DFT results

GdIr2 [Fd-3m]
functional: r2SCAN meta-GGA
imaginary part of the interband dielectric function at 0.5 eV: 80
imaginary part of the interband dielectric function at 0.75 eV: 72
imaginary part of the interband dielectric function at 1 eV: 60
imaginary part of the interband dielectric function at 1.25 eV: 53
imaginary part of the interband dielectric function at 1.5 eV: 41
imaginary part of the interband dielectric function at 2 eV: 35

Pd6PtIn2 [Fmmm, No. 69]
functional: r2SCAN meta-GGA
imaginary part of the interband dielectric function at 0.5 eV: 51
imaginary part of the interband dielectric function at 0.75 eV: 38
imaginary part of the interband dielectric function at 1 eV: 34
imaginary part of the interband dielectric function at 1.25 eV: 27
imaginary part of the interband dielectric function at 1.5 eV: 23
imaginary part of the interband dielectric function at 2 eV: 15

MnFe3B4 [Pmm2]
functional: r2SCAN meta-GGA
imaginary part of the interband dielectric function at 3 eV: 13
imaginary part of the interband dielectric function at 5 eV: 8.9

ScIrCuSn [F-43m, No. 216]
functional: r2SCAN meta-GGA
imaginary part of the interband dielectric function at 0.5 eV: 57
imaginary part of the interband dielectric function at 0.75 eV: 11
imaginary part of the interband dielectric function at 1 eV: 3.9
imaginary part of the interband dielectric function at 1.25 eV: 2.7
imaginary part of the interband dielectric function at 1.5 eV: 16
imaginary part of the interband dielectric function at 2 eV: 14

Ti2WAl [P4/mmm]
functional: r2SCAN meta-GGA
imaginary part of the interband dielectric function at 0.5 eV: 28
imaginary part of the interband dielectric function at 0.75 eV: 26
imaginary part of the interband dielectric function at 1 eV: 21
imaginary part of the interband dielectric function at 1.25 eV: 25
imaginary part of the interband dielectric function at 1.5 eV: 27
imaginary part of the interband dielectric function at 2 eV: 25

BaMgSn6 [P4/mmm, No. 123]
functional: r2SCAN meta-GGA
imaginary part of the interband dielectric function at 0.5 eV: 45
imaginary part of the interband dielectric function at 0.75 eV: 28
imaginary part of the interband dielectric function at 1 eV: 22
imaginary part of the interband dielectric function at 1.25 eV: 20
imaginary part of the interband dielectric function at 1.5 eV: 25
imaginary part of the interband dielectric function at 2 eV: 20

SrPd3Ge2 [Imma, No. 74]
functional: r2SCAN meta-GGA
imaginary part of the interband dielectric function at 0.5 eV: 59
imaginary part of the interband dielectric function at 0.75 eV: 38
imaginary part of the interband dielectric function at 1 eV: 26
imaginary part of the interband dielectric function at 1.25 eV: 22
imaginary part of the interband dielectric function at 1.5 eV: 13
imaginary part of the interband dielectric function at 2 eV: 17

Hf2MoRu [P4/mmm]
functional: r2SCAN meta-GGA
imaginary part of the interband dielectric function at 3 eV: 14
imaginary part of the interband dielectric function at 5 eV: 13

HfAs2 [I4/mcm, No. 140]
functional: r2SCAN meta-GGA
imaginary part of the interband dielectric function at 3 eV: 17
imaginary part of the interband dielectric function at 5 eV: 16

Na3PtH4 [Cmcm, No. 63]
functional: r2SCAN meta-GGA
imaginary part of the interband dielectric function at 0.5 eV: 5.8
imaginary part of the interband dielectric function at 0.75 eV: 2.9
imaginary part of the interband dielectric function at 1 eV: 1.7
imaginary part of the interband dielectric function at 1.25 eV: 1.5
imaginary part of the interband dielectric function at 1.5 eV: 1.8
imaginary part of the interband dielectric function at 2 eV: 1.1

Cs2RbTl2Br7 [I4/mmm, No. 139]
functional: r2SCAN+rVV10
imaginary part of the interband dielectric function at 0.5 eV: 6.8
imaginary part of the interband dielectric function at 0.75 eV: 0.86
imaginary part of the interband dielectric function at 1 eV: 0.00
imaginary part of the interband dielectric function at 1.25 eV: 0.00
imaginary part of the interband dielectric function at 1.5 eV: 0.00
imaginary part of the interband dielectric function at 2 eV: 0.70

Y2MgIn [P4/mmm, No. 123]
functional: r2SCAN meta-GGA
imaginary part of the interband dielectric function at 0.5 eV: 9.5
imaginary part of the interband dielectric function at 0.75 eV: 19
imaginary part of the interband dielectric function at 1 eV: 29
imaginary part of the interband dielectric function at 1.25 eV: 30
imaginary part of the interband dielectric function at 1.5 eV: 30
imaginary part of the interband dielectric function at 2 eV: 18

ZrAu4In [Cmmm]
functional: r2SCAN meta-GGA
imaginary part of the interband dielectric function at 0.5 eV: 18
imaginary part of the interband dielectric function at 0.75 eV: 22
imaginary part of the interband dielectric function at 1 eV: 33
imaginary part of the interband dielectric function at 1.25 eV: 33
imaginary part of the interband dielectric function at 1.5 eV: 27
imaginary part of the interband dielectric function at 2 eV: 25

Hf2TiZn3 [P4/mmm, No. 123]
functional: r2SCAN meta-GGA
imaginary part of the interband dielectric function at 0.5 eV: 45
imaginary part of the interband dielectric function at 0.75 eV: 36
imaginary part of the interband dielectric function at 1 eV: 30
imaginary part of the interband dielectric function at 1.25 eV: 25
imaginary part of the interband dielectric function at 1.5 eV: 33
imaginary part of the interband dielectric function at 2 eV: 25

BiCoRuO6 [P312]
functional: r2SCAN+U
imaginary part of the interband dielectric function at 0.5 eV: 26
imaginary part of the interband dielectric function at 0.75 eV: 14
imaginary part of the interband dielectric function at 1 eV: 7.8
imaginary part of the interband dielectric function at 1.25 eV: 8.8
imaginary part of the interband dielectric function at 1.5 eV: 8.0
imaginary part of the interband dielectric function at 2 eV: 7.1

PtSe [R-3m]
functional: r2SCAN+rVV10
imaginary part of the interband dielectric function at 3 eV: 8.1
imaginary part of the interband dielectric function at 5 eV: 7.8

Y3Sc7Ni4 [C2/m, No. 12]
functional: r2SCAN meta-GGA
imaginary part of the interband dielectric function at 3 eV: 12
imaginary part of the interband dielectric function at 5 eV: 5.3

YbMg2Bi2 [P-3m1]
functional: r2SCAN+rVV10
imaginary part of the interband dielectric function at 0.5 eV: 4.9
imaginary part of the interband dielectric function at 0.75 eV: 4.7
imaginary part of the interband dielectric function at 1 eV: 4.5
imaginary part of the interband dielectric function at 1.25 eV: 4.6
imaginary part of the interband dielectric function at 1.5 eV: 4.0
imaginary part of the interband dielectric function at 2 eV: 3.1

Sc6SiP2S3 [C2/m, No. 12]
functional: r2SCAN meta-GGA
imaginary part of the interband dielectric function at 0.5 eV: 3.9
imaginary part of the interband dielectric function at 0.75 eV: 3.2
imaginary part of the interband dielectric function at 1 eV: 4.2
imaginary part of the interband dielectric function at 1.25 eV: 5.8
imaginary part of the interband dielectric function at 1.5 eV: 6.8
imaginary part of the interband dielectric function at 2 eV: 9.4

Sc4CO [Imma, No. 74]
functional: r2SCAN meta-GGA
imaginary part of the interband dielectric function at 3 eV: 6.7
imaginary part of the interband dielectric function at 5 eV: 6.5

Ca2PdPt2 [C2/c, No. 15]
functional: r2SCAN meta-GGA
imaginary part of the interband dielectric function at 0.5 eV: 40
imaginary part of the interband dielectric function at 0.75 eV: 29
imaginary part of the interband dielectric function at 1 eV: 26
imaginary part of the interband dielectric function at 1.25 eV: 19
imaginary part of the interband dielectric function at 1.5 eV: 19
imaginary part of the interband dielectric function at 2 eV: 17

SrZnIn6 [P4/mmm]
functional: r2SCAN meta-GGA
imaginary part of the interband dielectric function at 0.5 eV: 71
imaginary part of the interband dielectric function at 0.75 eV: 48
imaginary part of the interband dielectric function at 1 eV: 40
imaginary part of the interband dielectric function at 1.25 eV: 28
imaginary part of the interband dielectric function at 1.5 eV: 29
imaginary part of the interband dielectric function at 2 eV: 25

TiFeCuSn [F-43m, No. 216]
functional: r2SCAN meta-GGA
imaginary part of the interband dielectric function at 3 eV: 17
imaginary part of the interband dielectric function at 5 eV: 11

BaPtZn2 [R-3m, No. 166]
functional: r2SCAN meta-GGA
imaginary part of the interband dielectric function at 0.5 eV: 33
imaginary part of the interband dielectric function at 0.75 eV: 30
imaginary part of the interband dielectric function at 1 eV: 28
imaginary part of the interband dielectric function at 1.25 eV: 21
imaginary part of the interband dielectric function at 1.5 eV: 17
imaginary part of the interband dielectric function at 2 eV: 9.8